DFT results

cubic K₂Pt(110) grown on tetragonal CuGaS₂(110) | r2SCAN+rVV10 with HSE06 band edges | ΔEv (film relative to the substrate) 0.000760 eV | ΔEc (film relative to the substrate) -0.358 eV
hexagonal WN(0001)/hexagonal MoS₂(0001), fit 2 | r2SCAN+rVV10 with HSE06 band edges (remark: this method failed a lab check: a barrier's change between two metals on one substrate) | n-type Schottky barrier 0.744 eV | p-type Schottky barrier 0.702 eV